Computed values

HSE06-D3//r2SCAN+rVV10 gives XeF2 adsorbed on amorphous HfO2 with 6.7 F per nm² (coverage 0.84 per nm², reacted: split into Xe (unbound) and 2 × F (on Hf), 2 Xe-F bonds opened) (remark: not checked against measurements; one small patch, and a learned potential made the glass; the surface is metastable, as it has a lower form; other products may be lower) a reactive adsorption energy from the gas (negative if exothermic) of -2.48 eV. LDA predicts that gadolinium-doped Hf0.75Zr0.25O2, monoclinic P21/c polymorph, 6.25% cation-site substitution, 1.56% of O sites vacant as compensation (0 GPa, Hf23Zr7Gd2O63 quasirandom supercell, single configuration) (remark: not checked against measurements) has an energy relative to the polar Pca21 phase of -32.6 meV per formula unit. HISS gives the H_i-O_i associate in beta-gallium(III) oxide in C2/m (total magnetic moment 1 μB for q = 0 and 0 μB for q = -1, metastable configuration at q = 0) (remark: one charge is never the lowest (negative U); the host also self-traps holes; from an extrapolated curve; such barriers missed their lab check, and real ones can be far lower) a classical capture barrier from the configuration-coordinate curves (hole capture at charge -1) of 0.08 eV. RPBE-D3//r2SCAN+rVV10 gives GaMe3 adsorbed on β-Si3N4(0001) with 6.0 Cl and 6.0 NH per nm² (molecular adsorbate, areal density 0.67 nm⁻²) (remark: not checked against measurements; at best metastable, as a reacted form is lower in r2SCAN+rVV10) an adsorption energy (negative if bound) of -0.39 eV. PBEsol predicts that amorphous Ti48Al12O40 (melt-quenched) (remark: a learned potential made the glass) has a density of states at the Fermi level of 0.57 states/(eV atom). rev-vdW-DF2//r2SCAN+rVV10 predicts that initially bare α-MoO3(010), after replacing 5.4 O per nm² by S (1.29 nm² cell) (remark: the slab may be too thin) has a shift of the vacuum level from the unmodified surface (against the potential deep in the slab) of -0.89 eV. RPBE//r2SCAN+rVV10 predicts that the etch step (*Ge)2Ge(OH)2 + HF(g) → (*Ge)GeF(OH)2 + *GeH (HF breaking the Ge-Ge back bond; once the site has reacted with 1 H2O) on Ge(100)-(2×1), with one H on each dimer atom (1.28 nm² cell) (remark: not checked against measurements) has an adsorption energy before reaction (negative if bound) of -0.20 eV and a reaction energy (from the separated reactants to the product) of 0.26 eV. RPBE on rescaled r2SCAN geometries predicts that a free-standing 1.32 nm thick (110) film of Os-Al compound Os2Al3 in I4/mmm (6-layer slab at 300 K, current in the [1-10] direction) (remark: not checked against measurements) has a ballistic conductance per width of 9.45 G₀/nm, a ballistic conductance per cross-sectional area of 0.549 ×10¹⁵ S/m², a ratio to the bulk's ballistic conductance per area of 0.985 and a ratio to the bulk's conductivity (at the same constant relaxation time) of 0.568.